{"formula": "orthorhombic ordered Hf₀.₅Zr₀.₅SiSe", "sg": "Imma", "xc": "LDA", "remark": "doubtful: it includes the strain energy of another functional's geometry", "excess enthalpy over a mechanical mixture of P4/nmm ZrSiSe and P4/nmm HfSiSe [meV per atom]": -0.618}